Simulation summary

MgO [Fm-3m], N on O's site next to a vacancy of Mg, charge -2, spin 1/2, about C4v symmetry, nucleus: Mg with 5 O at 2.07 to 2.11 Å and 1 N at 2.10 Å, 2.1 Å from the atom with the most spin; PBEsol on HSE06 geometries; CQ(²⁵Mg): 0.24 MHz; spin density integrated over the atom's Voronoi cell: 0.052 electrons
alpha-quartz SiO2 [P3221], Mg–C complex (MgSi–CO), charge 0, spin 1, about C1 symmetry, nucleus: Mg with 4 O at 1.84 to 2.21 Å, part of the defect, 2.84 Å from the atom with the most spin; HSE06 (remark: the ground state is unsure); CQ(²⁵Mg): -22.2 MHz; asymmetry of the EFG tensor: 0.35; spin density integrated over the atom's Voronoi cell: 0.008 electrons; s contribution to the site's PAW-sphere spin magnetisation: 0.001 electrons; spin-up minus spin-down p occupation in the atom's PAW sphere: 0.001 electrons; d-orbital spin population in the atom's PAW sphere: 0.001 electrons
4H-SiC, substitutional Mg on the Si site (MgSi), 4H polytype, charge 0, spin 1, on the quasi-cubic site of Si, about Cs symmetry, nucleus: Mg with 4 C at 2.06 to 2.15 Å, part of the defect, 2.15 Å from the atom with the most spin; DD-PBE0 on HSE06 geometries; CQ(²⁵Mg): -13.4 MHz; spin density integrated over the atom's Voronoi cell: 0.095 electrons